At the MACE-MPA-0 (machine-learned potential) level, Fe4As3PSe4 (P1) (P1 order with 50% unlike pairs) shows a volume per atom of 15.4 Å3/atom.